Simulation summary

- zinc-blende boron monophosphide, at 10 GPa: PET-OMAD-S (machine-learned potential) speed of sound (longitudinal, polycrystalline) 11.03 km/s, transverse acoustic velocity v_T in polycrystalline form 6.678 km/s, Θ_D (elastic) 990.9 K; vs measured: BP (F-43m) at ambient pressure: Debye temperature 985 K